Computed values

- BaAgIn6 (P4/mmm): PET-OMAD-S (machine-learned potential) wavenumber of the lowest-lying optical phonon at the Brillouin zone centre (negative if imaginary) 19.76 cm⁻¹
- AlPt<sub>2</sub>Ti (P4/mmm, #123), under biaxial strain of -3% in the (001) plane, other dimensions fixed: r2SCAN wavenumber of the lowest-lying optical phonon at the Brillouin zone centre (negative if imaginary) 90.01 cm⁻¹
- C<sub>18</sub>H<sub>12</sub>N<sub>2</sub>O<sub>2</sub> (C2, #5), at p = 4 GPa: r²SCAN+D3(BJ) wavenumber of the lowest-lying optical phonon at the Brillouin zone centre (negative if imaginary) 72.12 cm⁻¹
- Pt3Co5Pd2 (P3m1): PET-OMat-S (machine-learned potential) wavenumber of the lowest-lying optical phonon at the Brillouin zone centre (negative if imaginary) 29.51 cm⁻¹
- GeN<sub>8</sub>Si<sub>4</sub>Zr (I-4, #82): PET-OMat-S (machine-learned potential) wavenumber of the lowest-lying optical phonon at the Brillouin zone centre (negative if imaginary) 85.80 cm⁻¹
- HgPb<sub>2</sub>S<sub>3</sub> (Immm, #71): MACE-MPA-0 (machine-learned potential) wavenumber of the lowest-lying optical phonon at the Brillouin zone centre (negative if imaginary) -72.44 cm⁻¹
- Al<sub>4</sub>CoMn<sub>4</sub>Rh<sub>7</sub> (P-43m, #215): SevenNet-0 (machine-learned potential) wavenumber of the lowest-lying optical phonon at the Brillouin zone centre (negative if imaginary) 80.00 cm⁻¹
- Cr<sub>2</sub>IrO<sub>8</sub>P (Cmmm, #65): MACE-MPA-0 (machine-learned potential) wavenumber of the lowest-lying optical phonon at the Brillouin zone centre (negative if imaginary) 128.7 cm⁻¹
- MnAlPb (P4/nmm): PBEsol wavenumber of the lowest-lying optical phonon at the Brillouin zone centre (negative if imaginary) 69.56 cm⁻¹
- Al<sub>2</sub>Co<sub>3</sub>PtRu<sub>2</sub> (Pmmm, #47): MACE-MPA-0 (machine-learned potential) wavenumber of the lowest-lying optical phonon at the Brillouin zone centre (negative if imaginary) 81.04 cm⁻¹
- C<sub>6</sub>CrNb<sub>2</sub>Ta<sub>3</sub> (P3m1, #156): PET-OMat-S (machine-learned potential) wavenumber of the lowest-lying optical phonon at the Brillouin zone centre (negative if imaginary) 67.69 cm⁻¹
- Au<sub>3</sub>CoNi<sub>3</sub> (Imm2, #44): EAM (force field) wavenumber of the lowest-lying optical phonon at the Brillouin zone centre (negative if imaginary) 45.25 cm⁻¹
- Cu2CdGeSe2Te2 (Fmm2): PET-OMAD-S (machine-learned potential) wavenumber of the lowest-lying optical phonon at the Brillouin zone centre (negative if imaginary) 40.81 cm⁻¹
- Al<sub>2</sub>O<sub>6</sub>Zn<sub>3</sub> (R3m, #160): PBEsol wavenumber of the lowest-lying optical phonon at the Brillouin zone centre (negative if imaginary) 60.24 cm⁻¹
- hcp lutetium, -1.5% strain applied along the [11-20] axis: PBEsol wavenumber of the lowest-lying optical phonon at the Brillouin zone centre (negative if imaginary) 71.40 cm⁻¹
- Al<sub>3</sub>Co<sub>3</sub>TaTi (Pmm2, #25): r2SCAN wavenumber of the lowest-lying optical phonon at the Brillouin zone centre (negative if imaginary) 46.95 cm⁻¹
- O<sub>2</sub>P<sub>2</sub>Se (I4/mmm, #139): MACE-MPA-0 (machine-learned potential) wavenumber of the lowest-lying optical phonon at the Brillouin zone centre (negative if imaginary) -377.1 cm⁻¹
- AgNi3Cu3Al (R3m): MACE-MPA-0 (machine-learned potential) wavenumber of the lowest-lying optical phonon at the Brillouin zone centre (negative if imaginary) 80.86 cm⁻¹
- Mg2SrUO6 (R-3): PBEsol wavenumber of the lowest-lying optical phonon at the Brillouin zone centre (negative if imaginary) 100.8 cm⁻¹, direction-averaged optical dielectric constant 3.997, long-wavelength index of refraction (isotropic average) 1.999, birefringence (n<sub>e</sub> − n<sub>o</sub>) 0.146
- PbS<sub>5</sub>Zn<sub>4</sub> (I4/mmm, #139): MACE-MPA-0 (machine-learned potential) wavenumber of the lowest-lying optical phonon at the Brillouin zone centre (negative if imaginary) -140.1 cm⁻¹
- Fe<sub>4</sub>Hf<sub>3</sub>In (R-3m, #166): MACE-MPA-0 (machine-learned potential) wavenumber of the lowest-lying optical phonon at the Brillouin zone centre (negative if imaginary) 96.15 cm⁻¹
- Cu<sub>3</sub>MnZn<sub>4</sub> (P4/mmm, #123): MACE-MPA-0 (machine-learned potential) wavenumber of the lowest-lying optical phonon at the Brillouin zone centre (negative if imaginary) 70.88 cm⁻¹
- C4H8N2OS (P21/c), at 4 GPa: PET-OMAD-S+D3(BJ) (machine-learned potential) wavenumber of the lowest-lying optical phonon at the Brillouin zone centre (negative if imaginary) 66.51 cm⁻¹
- Au<sub>2</sub>MgSe<sub>4</sub>Si (I-42m, #121): PBEsol wavenumber of the lowest-lying optical phonon at the Brillouin zone centre (negative if imaginary) -29.19 cm⁻¹
- Ru<sub>2</sub>YZn<sub>3</sub> (P6/mmm, #191): HSE06 wavenumber of the lowest-lying optical phonon at the Brillouin zone centre (negative if imaginary) 90.05 cm⁻¹
- SSe<sub>2</sub>Y<sub>2</sub> (C2/m, #12): PET-MAD-S 1.6 (machine-learned potential) wavenumber of the lowest-lying optical phonon at the Brillouin zone centre (negative if imaginary) 76.51 cm⁻¹
- Cu3In2 (P-3m1): MACE-MPA-0 (machine-learned potential) wavenumber of the lowest-lying optical phonon at the Brillouin zone centre (negative if imaginary) 74.47 cm⁻¹
- CsLi<sub>2</sub>RbSSe (Amm2, #38): PET-MAD-S 1.6+D3(BJ) (machine-learned potential) wavenumber of the lowest-lying optical phonon at the Brillouin zone centre (negative if imaginary) -104.5 cm⁻¹
- Co<sub>4</sub>GaMn<sub>3</sub> (P4/mmm, #123): MACE-MPA-0 (machine-learned potential) wavenumber of the lowest-lying optical phonon at the Brillouin zone centre (negative if imaginary) 134.5 cm⁻¹
- Fe<sub>4</sub>IrPdSi<sub>2</sub> (P-4m2, #115): PET-OMat-S (machine-learned potential) wavenumber of the lowest-lying optical phonon at the Brillouin zone centre (negative if imaginary) 82.24 cm⁻¹
- Ag<sub>2</sub>Cu<sub>2</sub>Pd<sub>3</sub> (C2/m, #12): PBEsol wavenumber of the lowest-lying optical phonon at the Brillouin zone centre (negative if imaginary) 95.69 cm⁻¹
- C<sub>4</sub>H<sub>6</sub>I<sub>2</sub>N<sub>2</sub>Zn (Cmcm, #63): HSE06+D3(BJ) wavenumber of the lowest-lying optical phonon at the Brillouin zone centre (negative if imaginary) -166.4 cm⁻¹